## Si substituting for Co at the coincidence interface of Si-terminated CoSi2(111) with two sheets of graphene, substituting for Co 2.4 Å from the interface plane, one antisite atom per 1.10 nm², matched at 3:7 surface cells, rotated by 10.9°, graphene strained by 0.1% and 0.1%
r2SCAN+rVV10 results
remark: not checked against measurements; an idealized interface, with no sites tried inside the graphene
segregation energy from a substitutional site in bulk CoSi2 (negative if bound): -1.33 eV

## B2 TiRh in Pm-3m
RPBE results
remark: not checked against measurements; the lattice has imaginary phonons at 295 K in one or more functionals
ballistic conductance per area (across the (001) plane): 1.34 ×10¹⁵ S/m²
ballistic conductance per area (across the (110) plane): 1.36 ×10¹⁵ S/m²
ballistic conductance per area (across the (111) plane): 1.38 ×10¹⁵ S/m²
ballistic conductance per area (mean over all planes): 1.36 ×10¹⁵ S/m²